Simulation summary

- AlB2P3 in P3m1: PBEsol cell volume per atom 14.2 Å3/atom